Computed values

When the (010) surface of Sr7LaPt2 [C2/m] is calculated with DFT-r2SCAN, the surface energy is 0.34 J/m2.

We ran DFT-r2SCAN on In₃GeO₆ [Ia3̄, #206] and found that its least plasma energy over polarisations is 3.12 eV, its ratio of the second-greatest to the greatest of the three principal plasma energies is 1, its share of sunlight that a flat surface absorbs is 60 %, its transmittance of daylight through a film 10 nm thick is 96 %, its plasmonic quality −ε1/ε2 at 633 nm is 0.00 and its reflectance at 633 nm is 2 %.

We ran r2SCAN+U on InFeLi₂O₄ [I4̄m2, #119] and found that its volume is 10.0 Å³/atom.

We ran DFT-r2SCAN on GaCo₂La [Pmma, #51] (remark: the magnetic order is undecided) and found that its largest atomic moment is 1.77 μB, its magnetisation is 0.00 T, its size of the spin polarisation at Fermi level is 0.00 % and its lead of parallel spins over the best other order is -1 meV per magnetic atom.

When LiB [R-3m] is calculated with r2SCAN+D4, the net magnetic moment is 0.00 μB/atom.

We ran DFT-HSE06 on Ba2ZnS2F2 [P-4m2] and found that its formation energy is -2.61 eV/atom.

We ran DFT-r2SCAN on the (100) face of Mg₂₃Ba₆Si [Fm3̄m, #225] and found that its surface energy is 0.55 J/m2.

When Ga₃OCl₅ [P1̄, #2] (element: O) is calculated with BSE on r2SCAN, the depth of the O K edge's first peak under the conduction band by the Bethe-Salpeter equation is 1.0 eV and the linear dichroism of the O K edge is 5.17 Mb.

We ran DFT-PBEsol on the (112̄1) face of Zn₄CuCa [P6̄m2, #187] and found that its surface energy is 1.13 J/m2.

When the (101̄7) face of Y₇LaSr₈Te₄S₁₂ [R3m, #160] is calculated with DFT-PBEsol, the surface energy is 0.72 J/m2.

When RuSr₂H₆ [Fm3̄m, #225] is calculated with r2SCAN+rVV10, the bulk modulus is 54 GPa.

We ran r2SCAN+U on CuK₃O₂ [P4₁2₁2, #92] and found that its calculated band gap is 2.31 eV.

We ran r2SCAN, from the optical spectrum on Bi₄AgBa₃O₁₂ [Im3̄, #204] and found that its plasma energy of the free electrons is 3.86 eV.

We ran rev-vdW-DF2 on thallium antimony telluride [R3̄m, #166] and found that its formation energy is -0.21 eV/atom.

When Mg₄Li₄Rb₃H₅F₁₀ [Cmmm, #65] (start: r²SCAN) is calculated with GW (G₀W₀@r2SCAN), the calculated band gap is 9.62 eV.

When AgPdMg₂GeSb [I2₁2₁2₁, #24] is calculated with r2SCAN+rVV10, the width of the clear window above the lowest plasmon is 0.00 eV, the width of the hyperbolic range of photon energy is 0.00 eV, the chroma C* is 47, the lightness L* is 55, the redness a* is 44 and the yellowness b* is -15.

When PdTl₂As₂Se₅ [P1̄, #2] is calculated with r2SCAN+rVV10, the formation energy is -0.26 eV/atom.

When the (201) face of La₃Ge₆N₁₁ [P4bm, #100] is calculated with DFT-r2SCAN (remark: may be polar), the surface energy is 1.69 J/m2.

When SnGa₃KP₄ [P3m1, #156] (temperature: 300) is calculated with r2SCAN+rVV10, the lattice thermal conductivity in its best direction at 300 K by the Boltzmann equation in r2SCAN is 14.13 W/(m K), the mean lattice thermal conductivity with one isotope of each element at 300 K by the Boltzmann equation in r2SCAN is 11.14 W/(m K), the share of the heat-carrying phonons' scattering that is by four-phonon collisions at 300 K by the Boltzmann equation in r2SCAN is 12.7 %, the free path beyond which half of the heat is carried at 300 K by the Boltzmann equation in r2SCAN is 48.0 nm, the lattice thermal conductivity along a at 300 K by the Boltzmann equation in r2SCAN is 14.13 W/(m K) and the lattice thermal conductivity along b at 300 K by the Boltzmann equation in r2SCAN is 14.13 W/(m K).

When CaPb2SnSe4 [P4/mmm] is calculated with HSE06 with spin-orbit coupling, the band gap by HSE06 with spin-orbit coupling is 0.00 eV, the inversion energy by HSE06 (negative if inverted) is -0.59 eV and the topological band gap by HSE06 is 0.00 eV.

When KSi3As3 [Cmc21] is calculated with r2SCAN+rVV10, the formation energy is -0.30 eV/atom.

When bismuth pyrotitanate [P2₁2₁2₁, #19] is calculated with r2SCANh, the formation energy is -2.41 eV/atom.

When Al₂ZnMgSb₂Te₂ [P3m1, #156] is calculated with DFT-r2SCAN, the formation energy is -0.37 eV/atom.

When MoTa₄HfAs₆ [P6̄m2, #187] is calculated with DFT-r2SCAN (remark: the magnetic order is undecided), the largest atomic moment is 0.06 μB, the magnetisation is 0.01 T and the size of the spin polarisation at Fermi level is 14 %.